Computed values

With MACE-MPA-0 (machine-learned potential), we obtain for LaYAl$_2$O$_6$ (space group No. 155) (-1% [0001] uniaxial strain) an energy relative to the unstrained cell of 1.147 meV/atom and a uniaxial stress, positive in tension of -3.423 GPa. Calculations on AgInCuSn (space group Pm) (+1.2% biaxial strain in the (001) plane) with GGA-PBEsol (remark: doubtful) yield a strain normal to the (001) plane of -1.767 %.